DFT results

hydrogen diffusion along the Σ11 (113)[1-10] symmetric tilt grain boundary in face-centered cubic iridium by PBEsol (remark: the same calculation in r2SCAN missed its lab check) => migration barrier of the interstitial H (along [1-10]) 0.23 eV, migration barrier of the interstitial H (along [33-2]) 0.63 eV
H diffusion along the coincidence interface of Ru(0001) with N-terminated WC-type TaN(0001), coincidence-site match of 16:13 surface cells, θ = 13.9°, TaN strain 2.2%, 2.2% by r2SCAN (remark: this method missed its lab check; an idealized interface) => migration barrier of the interstitial H (along [2-1-10]) 0.67 eV, migration barrier of the interstitial H (along [01-10]) 0.67 eV
H diffusion along the coincidence interface of Mo(110) with TiN(001), coincidence-site match of 12:10 surface cells, θ = 26.2°, TiN strain -1.9%, -4.1% by RPBE (remark: the same calculation in r2SCAN missed its lab check; an idealized interface) => migration barrier of the interstitial H (along [-111]) 0.51 eV, migration barrier of the interstitial H (along [1-12]) 0.51 eV
H transport along the coincidence interface of Mo(110) with Ti(0001), coincidence lattice with 15:14 surface cells, θ = 0.4°, ε(Ti) = 1.4%, -0.6% by PBEsol (remark: the same calculation in r2SCAN missed its lab check; an idealized interface; the defect probably lies lower away from the interface; a lower structure of the clean boundary exists) => migration barrier of the interstitial H (along [-111]) 0.46 eV, migration barrier of the interstitial H (along [1-12]) 0.28 eV
interphase-boundary diffusion of H along coincidence-matched Rh(111)/N-terminated WC-prototype TaN(0001), coincidence-site match of 16:13 surface cells, θ = 13.9°, TaN strain 1.5%, 1.5% by RPBE (remark: the same calculation in r2SCAN missed its lab check; an idealized interface) => migration barrier of the interstitial H (along [-101]) 0.30 eV, migration barrier of the interstitial H (along [1-21]) 0.30 eV